Measurements on SnCdAg2Se4 (orthorhombic, Cmc21) find a formation enthalpy of -300.8 kJ/mol (298 K, EMF). We ran r²SCAN+rVV10 on SnCdAg2Se4 [No. 6] and found that its formation energy is -0.33 eV per atom.